Computed values

BaInGe (space group P3m1, no. 156) by r2SCAN → n(Ba 5p) per atom summed over filled states 6.0, centroid of the occupied Ba 5p PDOS (EF = 0) -13.94 eV, n(In 5s) per atom summed over filled states 1.2, centroid of the occupied In 5s PDOS (EF = 0) -5.82 eV, n(In 5p) per atom summed over filled states 2.4, centroid of the occupied In 5p PDOS (EF = 0) -2.71 eV
Pd9AgBi2 (space group P4/mmm, no. 123) by r2SCAN → n(Pd 4d) per atom summed over filled states 9.4, centroid of the occupied Pd 4d PDOS (EF = 0) -2.43 eV, n(Ag 4d) per atom summed over filled states 9.8, centroid of the occupied Ag 4d PDOS (EF = 0) -4.10 eV, n(Bi 6s) per atom summed over filled states 1.7, centroid of the occupied Bi 6s PDOS (EF = 0) -11.16 eV
NbRu2Zn (space group P4/mmm, no. 123) by r2SCAN → n(Nb 4d) per atom summed over filled states 4.1, centroid of the occupied Nb 4d PDOS (EF = 0) -3.15 eV, n(Ru 4d) per atom summed over filled states 7.5, centroid of the occupied Ru 4d PDOS (EF = 0) -2.36 eV, n(Zn 3d) per atom summed over filled states 9.9, centroid of the occupied Zn 3d PDOS (EF = 0) -6.84 eV
La3YSc3Se8 (space group R-3m) by r2SCAN+rVV10 → n(Se 4p) per atom summed over filled states 4.6, centroid of the occupied Se 4p PDOS (EF = 0) -4.42 eV